First-principles data

HfSiC2 (Pmn2_1) was studied in BEEF-vdW, where its heat of formation equals -0.24 eV atom⁻¹.